Computed values

Formula & Symmetry & System & Functional & Remark & Result \\
\hline
MgTaNbO6 & P42nm & (100) surface, 7.2 Å film & PBE & - & average nearest-neighbour interatomic distance 1.919 Å; geometric slab thickness excluding atomic radii 6.890 Å; min. internuclear distance 1.800 Å \\
HfNb₂TiC₄ (010) surface & C2/m & 7.9 Å thick film & PBEsol & - & average nearest-neighbour interatomic distance 2.125 Å; geometric slab thickness excluding atomic radii 6.271 Å; min. internuclear distance 2.051 Å \\
VMnP (100) surface & P4/nmm & 3.5 Å thick film & PBE & - & average nearest-neighbour interatomic distance 2.386 Å; geometric slab thickness excluding atomic radii 2.110 Å; min. internuclear distance 2.380 Å \\
Pb₃SeTe₂ (101̄0) surface & P3̄m1 & 15.5 Å thick film & PBEsol & - & average nearest-neighbour interatomic distance 3.013 Å; geometric slab thickness excluding atomic radii 14.34 Å; min. internuclear distance 2.847 Å \\
TiSeTe & R3m & 2D sheet, 3L & PBE+D3(BJ) & - & average nearest-neighbour interatomic distance 2.627 Å; geometric thickness (center to center of the outermost atoms) 16.53 Å; mean interlayer d-spacing 6.561 Å \\
InSb (100) surface & Imm2 & 14.0 Å thick film & PBEsol & - & average nearest-neighbour interatomic distance 2.994 Å; geometric slab thickness excluding atomic radii 11.23 Å; min. internuclear distance 2.944 Å \\
Ta₂TiC₃ (101̄0) surface & P3̄m1 & 8.1 Å thick film & PBEsol & - & average nearest-neighbour interatomic distance 2.051 Å; geometric slab thickness excluding atomic radii 6.819 Å; min. internuclear distance 2.000 Å \\
PdNiSi2 & Pmn21 & (010) surface, 16.1 Å film & PBEsol & - & average nearest-neighbour interatomic distance 2.331 Å; geometric slab thickness excluding atomic radii 14.95 Å; min. internuclear distance 2.254 Å \\
MgWO₄ (110) surface & I4₁/amd & 4.8 Å thick film & PBEsol & - & average nearest-neighbour interatomic distance 1.850 Å; geometric slab thickness excluding atomic radii 4.340 Å; min. internuclear distance 1.794 Å \\
FeS & P4/nmm & 2D sheet, 1 monolayer & PBE+D3(BJ) & - & average nearest-neighbour interatomic distance 2.163 Å; geometric thickness (center to center of the outermost atoms) 2.453 Å; unit-cell edge length a 3.563 Å \\
YSc₂In₂N₅ (100) surface & C2/m & 14.2 Å thick film & PBE & - & average nearest-neighbour interatomic distance 2.227 Å; geometric slab thickness excluding atomic radii 12.88 Å; min. internuclear distance 2.036 Å \\
TaW (010) surface & Cmmm & 6.9 Å thick film & PBEsol & - & average nearest-neighbour interatomic distance 2.733 Å; geometric slab thickness excluding atomic radii 4.618 Å; min. internuclear distance 2.699 Å \\
VS & Pnma & (100) surface, 8.8 Å film & PBE & - & average nearest-neighbour interatomic distance 2.319 Å; geometric slab thickness excluding atomic radii 8.914 Å; min. internuclear distance 2.287 Å \\
TiSe (001) surface & Pnma & 12.5 Å thick film & PBE & doubtful: this method may have relaxed the cell to another structure than the given one & average nearest-neighbour interatomic distance 2.532 Å; geometric slab thickness excluding atomic radii 11.39 Å; min. internuclear distance 2.462 Å \\
CsRbSiBrI₅ (010) surface & Imm2 & 7.9 Å thick film & PBEsol & - & average nearest-neighbour interatomic distance 2.841 Å; geometric slab thickness excluding atomic radii 7.501 Å; min. internuclear distance 2.411 Å \\
Sn₅SSe₄ (112̄0) surface & R3̄m & 4.2 Å thick film & PBEsol & - & average nearest-neighbour interatomic distance 2.706 Å; geometric slab thickness excluding atomic radii 2.140 Å; min. internuclear distance 2.626 Å \\